DFT results

According to HSE06 ΔSCF on r2SCAN geometries, a Zn atom (neighbours O at 1.77 and 1.80 Å; nearest metal Zn at 2.86 Å; 2.45 Å from the defect) at an O vacancy (charge +2; the missing O was bonded to 1 Ga and 2 Zn; nearest metals Ga at 1.8 Å, Zn at 2.1 Å, Zn at 2.5 Å, Zn at 3.2 Å and Zn at 3.6 Å) in amorphous oxide of Ga and Zn in the atomic ratio 1:5 (remark: not checked against measurements; a learned potential made the glass; without the cell's charged background, about 0.2 eV higher per unit of positive charge) has a Zn 2p core-level binding energy shift relative to the Zn average in the defect-free film of 1.14 eV.
According to r2SCAN ΔSCF, O substituting for N next to Zn substituting for Al in wurtzite AlN (space group P6_3mc, No. 186) (charge 0, atom: Zn with 3 N at 1.96 to 1.98 Å and 1 O at 2.25 Å, part of the defect) (remark: such values missed their lab check, which had only other elements) has a Zn 2p core-level binding energy shift relative to substitutional Zn on the Al site in charge state -1 of 1.13 eV, a Zn 2p BE shift due to initial-state effects, relative to the Zn-on-Al defect at q = -1 of 1.05 eV and a final-state contribution to the Zn 2p core-level shift relative to Zn on the Al site in charge state -1 of 0.08 eV.
At the HSE06 ΔSCF on r2SCAN geometries level, a Zn atom (neighbours O at 1.95, 2.02, 2.03 and 2.04 Å; nearest metal Zn at 3.08 Å; 2.2 Å from the defect) at an O vacancy (charge +2; the missing O was bonded to 2 In and 1 Zn; nearest metals Zn at 2.2 Å, In at 2.6 Å, In at 2.6 Å, Zn at 2.9 Å and In at 3.1 Å) in amorphous indium gallium zinc oxide with an atomic ratio of In:Ga:Zn = 3:1:2 (remark: not checked against measurements; a learned potential made the glass; without the cell's charged background, about 0.2 eV higher per unit of positive charge) shows a Zn 2p core-level binding energy shift relative to the Zn average in the defect-free film of 0.55 eV.
At the HSE06 ΔSCF on r2SCAN geometries level, the nearest metal to an H on metal at an O vacancy holding one H (charge -1; with two electrons trapped on metals) in amorphous oxide of In and Zn in the atomic ratio 1:2 (remark: not checked against measurements; a learned potential made the glass; without the cell's charged background, about 0.2 eV higher per unit of positive charge; most sites may ionize in a larger cell; some sites include a lasting rearrangement of the glass; most sites are probably less stable than at charge +1) shows an average Zn 2p binding energy shift for 23 sites occupied by Zn, with respect to the Zn average in the defect-free film of 0.10 eV, a minimum Zn 2p core-level binding-energy shift over 23 Zn sites (relative to the Zn mean in the defect-free film) of -0.37 eV, a Zn 2p core-level binding energy shift relative to the Zn average in the defect-free film (maximum over 23 sites where the atom is Zn) of 0.48 eV, a mean core-level binding-energy shift ΔEB of Zn 2p (17 sites bonded to 3 O and 1 H, zero at the Zn average of the defect-free film) of 0.16 eV and a mean core-level binding-energy shift ΔEB of Zn 2p (6 sites bonded to 4 O and 1 H, zero at the Zn average of the defect-free film) of -0.07 eV.
According to LAK ΔSCF on r2SCAN geometries, a Zn atom (neighbours O at 1.93, 1.94 and 2.13 Å; H at 1.68 Å; nearest metal Ga at 2.98 Å; 1.68 Å from the defect) at an O vacancy holding one H (charge +1; as H on metal; the missing O was bonded to 2 In, 1 Ga and 1 Zn; nearest metals In at 2.0 Å, Zn at 2.1 Å, In at 2.4 Å, Ga at 3.0 Å and Ga at 3.3 Å) in amorphous In-Ga-Zn oxide (In:Ga:Zn = 1:3:2) (remark: not checked against measurements; a learned potential made the glass; without the cell's charged background, about 0.2 eV higher per unit of positive charge) has a Zn 2p core-level binding energy shift relative to the Zn average in the defect-free film of 0.33 eV.
At the HSE06 ΔSCF on r2SCAN geometries level, a Zn atom (neighbours O at 1.97, 1.99 and 2.05 Å; H at 1.64 Å; nearest metal Zn at 2.83 Å; 1.64 Å from the defect) at interstitial H (charge -1; as H on metal; nearest metals Zn at 1.6 Å, In at 2.0 Å, In at 3.3 Å, In at 3.3 Å and Zn at 3.4 Å) in amorphous In-Ga-Zn oxide (In:Ga:Zn = 5:1:6) (remark: not checked against measurements; a learned potential made the glass; usually not the lowest form at this charge; without the cell's charged background, about 0.2 eV higher per unit of positive charge) shows a Zn 2p core-level binding energy shift relative to the Zn average in the defect-free film of -0.33 eV.
At the HSE06 ΔSCF on r2SCAN geometries level, a Zn atom (with a share of the trapped electrons; neighbours O at 1.92 and 2.06 Å; nearest metal Zn at 2.42 Å; 1.62 Å from the defect) at an O vacancy (charge 0; the missing O was bonded to 2 Ga and 2 Zn; nearest metals Zn at 1.6 Å, Zn at 1.6 Å, Ga at 1.9 Å, Ga at 2.5 Å and Ga at 3.5 Å) in amorphous oxide of Ga and Zn in the atomic ratio 2:1 (remark: not checked against measurements; a learned potential made the glass) shows a Zn 2p core-level binding energy shift relative to the Zn average in the defect-free film of 0.74 eV.
According to LAK ΔSCF on r2SCAN geometries, a Zn atom (neighbours O at 1.97, 2.03, 2.03, 2.12 and 2.31 Å; nearest metal Zn at 2.99 Å; 2.79 Å from the defect) at an O vacancy (charge +2; the missing O was bonded to 4 In; nearest metals In at 2.3 Å, In at 2.4 Å, In at 2.4 Å, Zn at 2.8 Å and In at 3.3 Å) in amorphous In-Ga-Zn oxide (In:Ga:Zn = 1:1:2) (remark: not checked against measurements; a learned potential made the glass; includes a lasting rearrangement of the glass; without the cell's charged background, about 0.2 eV higher per unit of positive charge) has a Zn 2p core-level binding energy shift relative to the Zn average in the defect-free film of 0.35 eV.
At the LAK ΔSCF on r2SCAN geometries level, a Zn atom (neighbours O at 1.94, 1.98 and 2.14 Å; H at 1.62 Å; nearest metal Zn at 2.93 Å; 1.62 Å from the defect) at an O vacancy holding one H (charge -1; as H on metal; the missing O was bonded to 1 Ga and 2 Zn; nearest metals Ga at 1.6 Å, Zn at 1.7 Å, Zn at 2.3 Å, Zn at 3.1 Å and Zn at 3.2 Å) in amorphous indium gallium zinc oxide with an atomic ratio of In:Ga:Zn = 1:1:4 (remark: not checked against measurements; a learned potential made the glass; metals trap two of the electrons, and in HSE06 such forms are almost never as stable as charge +1; without the cell's charged background, about 0.2 eV higher per unit of positive charge) shows a Zn 2p core-level binding energy shift relative to the Zn average in the defect-free film of 0.15 eV.
According to r2SCAN ΔSCF on HSE06 geometries, a Zn atom (bonded to 4 O at 1.91 to 2.00 Å; 2.4 Å from the defect's centre; 6.6 Å into the amorphous In3GaZn2O8 from the interface) at interstitial H (charge +1; 6.8 Å into the amorphous In3GaZn2O8 from the interface) in a stack of Al2O3 on In3GaZn2O8 (both amorphous) (remark: atoms' shifts narrowly missed their lab check; one small model of the interface) has a ΔBE (Zn 2p, same atom, with defect minus without) of 0.79 eV.
According to r2SCAN ΔSCF, a Zn atom (neighbours O at 1.89, 1.97 and 2.06 Å; H at 1.60 Å; nearest metal Zn at 2.80 Å; 1.6 Å from the defect) at interstitial H (charge -1; as H on metal; nearest metals Zn at 1.6 Å, In at 2.0 Å, Zn at 2.4 Å, Zn at 2.7 Å and Zn at 3.1 Å) in amorphous oxide of In and Zn in the atomic ratio 1:1 (remark: not checked against measurements; a learned potential made the glass; usually not the lowest form at this charge; includes a lasting rearrangement of the glass; without the cell's charged background, about 0.2 eV higher per unit of positive charge) has a Zn 2p core-level binding energy shift relative to the Zn average in the defect-free film of -0.13 eV.
At the LAK ΔSCF on r2SCAN geometries level, the nearest metal to an H on metal at interstitial H (charge -1) in amorphous Ga-Zn oxide (Ga:Zn = 1:2) (remark: not checked against measurements; a learned potential made the glass; without the cell's charged background, about 0.2 eV higher per unit of positive charge; some sites include a lasting rearrangement of the glass; most sites probably have a lower form) shows a mean core-level binding-energy shift ΔEB of Zn 2p (19 sites bonded to 3 O and 1 H, zero at the Zn average of the defect-free film) of 0.00 eV and a mean core-level binding-energy shift ΔEB of Zn 2p (3 sites bonded to 4 O and 1 H, zero at the Zn average of the defect-free film) of -0.18 eV.